Computed values

Au3PtBa2Sb4 (space group P-4m2) by r2SCAN+rVV10 -> electrons per atom (filled shells, Sb 5s) 1.8, band centre from the Fermi level (filled shells, Sb 5s) -9.66 eV, electrons per atom (filled shells, Sb 5p) 3.8, band centre from the Fermi level (filled shells, Sb 5p) -3.50 eV
TlMnCr2O8 (space group C2/m) by r2SCAN+U -> electrons per atom (filled shells, Tl 6s) 1.9, band centre from the valence band top (filled shells, Tl 6s) -2.34 eV, electrons per atom (filled shells, Tl 6p) 0.4, band centre from the valence band top (filled shells, Tl 6p) -3.33 eV, electrons per atom (filled shells, Mn 3d) 4.8, band centre from the valence band top (filled shells, Mn 3d) -3.61 eV
YbHAt (space group P4/nmm) by r2SCAN+rVV10 -> electrons per atom (filled shells, At 6p) 5.1, band centre from the valence band top (filled shells, At 6p) -4.17 eV
CoLa5 (space group C2/m) by r2SCAN -> electrons per atom (filled shells, La 5d) 2.3, band centre from the Fermi level (filled shells, La 5d) -1.24 eV, electrons per atom (filled shells, La 4f) 0.1, band centre from the Fermi level (filled shells, La 4f) -1.00 eV, electrons per atom (filled shells, Co 3d) 7.9, band centre from the Fermi level (filled shells, Co 3d) -1.58 eV
La4InSbN (space group Cmcm) by r2SCAN+rVV10 -> electrons per atom (filled shells, La 5d) 1.9, band centre from the Fermi level (filled shells, La 5d) -2.05 eV, electrons per atom (filled shells, La 4f) 0.2, band centre from the Fermi level (filled shells, La 4f) -1.92 eV, electrons per atom (filled shells, In 5s) 1.2, band centre from the Fermi level (filled shells, In 5s) -5.29 eV
Ta12O33As (space group C2) by r2SCAN -> electrons per atom (filled shells, Ta 5d) 2.3, band centre from the Fermi level (filled shells, Ta 5d) -3.80 eV, electrons per atom (filled shells, As 4s) 0.5, band centre from the Fermi level (filled shells, As 4s) -8.76 eV, electrons per atom (filled shells, As 4p) 1.1, band centre from the Fermi level (filled shells, As 4p) -5.00 eV
Au3AgMg4Sr2 (space group P-4m2) by r2SCAN -> electrons per atom (filled shells, Ag 4d) 9.9, band centre from the Fermi level (filled shells, Ag 4d) -5.38 eV, electrons per atom (filled shells, Au 5d) 9.9, band centre from the Fermi level (filled shells, Au 5d) -4.89 eV
GaPt2Sc2Ge3 (space group Cm) by r2SCAN -> electrons per atom (filled shells, Ga 4p) 2.3, band centre from the Fermi level (filled shells, Ga 4p) -3.71 eV, electrons per atom (filled shells, Ge 4s) 1.4, band centre from the Fermi level (filled shells, Ge 4s) -9.09 eV, electrons per atom (filled shells, Ge 4p) 2.9, band centre from the Fermi level (filled shells, Ge 4p) -3.82 eV